| compound | space group | system | theory | remark | formation energy per atom [eV per atom] | measured |
|---|---|---|---|---|---|---|
| AlGa3P4 | R3m | - | LAK | doubtful: it includes the strain energy of another functional's geometry | -0.62 | - |
| HfMo | P-6m2 | - | DFT-PBEsol | - | 0.36 | - |
| HfMoC | Pnma | - | DFT (r2SCAN) | doubtful: it includes the strain energy of another functional's geometry | -0.47 | - |
| palladium diselenide (PdSe2) | P63/mmc | - | rVV10 | - | -0.01 | - |
| SrCdSbF | P4/nmm | - | DFT-PBEsol | - | -1.77 | - |
| Hf2ZrSnO8 | Amm2 | - | DFT (LDA) | doubtful: it includes the strain energy of another functional's geometry | -3.34 | - |
| CdHgS2 | R-3m | - | DFT (LDA) | - | -0.38 | - |
| Fe4Co2PtNi | C2/m | - | LAK | doubtful: it includes the strain energy of another functional's geometry | -0.10 | - |
| ScPb2BiO6 | Pmm2 | - | DFT (r2SCAN) | - | -1.77 | - |
| Hf2ZrTaO8 | C222 | - | MACE-MPA-0 (machine-learned potential) | - | -3.45 | - |
| NaFeBO3 | C2/c | - | PBE+U | - | -2.21 | - |
| zinc-blende tungsten mononitride | - | - | PBEsol+SOC | doubtful: it includes the strain energy of another functional's geometry | 0.09 | WN (δ, WC-type, P-6m2): formation enthalpy -24.5 kJ/mol (298 K) |
| Pb2HfTiO6 | P4/mmm | - | DFT-PBE | doubtful: it includes the strain energy of another functional's geometry | -2.42 | - |
| Zn3Sn5O8 | P4mm | - | PBE+D3 | doubtful: it includes the strain energy of another functional's geometry | -1.24 | - |
| Ni2GeSi | Pmn21 | - | SCAN | doubtful: it includes the strain energy of another functional's geometry | -0.43 | - |
| GdAgOSe | I41md | - | DFT-PBEsol | - | -1.50 | - |
| Li2NbBiO6 | R3 | - | DFT-PBEsol | doubtful: it includes the strain energy of another functional's geometry | -1.89 | - |
| NaLiTa2S6 | R32 | - | DFT-PBEsol | - | -0.96 | - |
| Sn3ZnSeTe3 | R3m | - | PET-MAD-S 1.6 (machine-learned potential) | - | -0.27 | - |
| aluminum tantalate (AlTaO4) | P-421m | - | DFT (r2SCAN) | doubtful: it includes the strain energy of another functional's geometry | -3.12 | - |
| indium oxychloride (InOCl) | - | sheet | DFT-PBEsol | - | -1.46 | - |
| EuPdPtAs2 | P4/nmm | - | SevenNet-0 (machine-learned potential) | - | -0.80 | - |
| PbMgS2 | R3m | - | DFT (r2SCAN) | doubtful: it includes the strain energy of another functional's geometry | -1.02 | - |
| MgZn2Se3 | Imm2 | - | SevenNet-l3i5 (machine-learned potential) | - | -0.89 | - |